Simulation summary

Within r2SCAN on r2SCAN+rVV10 geometries, an Al atom (in C3H7AlO; bonded to O, and to 3 O of the surface) of the adsorbed product of the step O-H* + O-AlMe(OiPr)* → (O)2Al(OiPr)* + CH4 (earlier: AlMe2(OiPr) monomer binds at O-H and loses Me as CH4) on hydroxyl-terminated α-Al$_{2}$O$_{3}$(0001) at a bridging OH coverage of 15.3 nm⁻² (coverage 0.73 per nm²) (remark: the product may have lower forms) is found to have a Bader charge on Al in the ground state of 2.47 e, a Bader charge of Al with the core hole (hole charge included) of 2.94 e and an adsorbate's uptake of Bader electrons in response to core ionisation (overstates the charge transfer) of 0.36.